Computed values

ordered Hf0.5Zr0.5O2 [Cmmm, no. 65], Cr at an interstitial site (Cr_{i}) | DD-RSH-CAM (remark: a lower state may be missing; this method missed its lab check on levels) | zero-phonon energy for hole capture at a centre of charge +2 4.32 eV | relaxation energy for hole capture in charge state +2 1.68 eV | average phonon energy ⟨ħω⟩ for hole trapping at a defect of charge +2 63 meV | lower bound on the Huang–Rhys factor S for hole capture in charge state +2 26.6 | classical barrier for nonradiative hole capture in charge state +2 1.04 eV | vertical emission energy for radiative hole capture by the +2 state 2.64 eV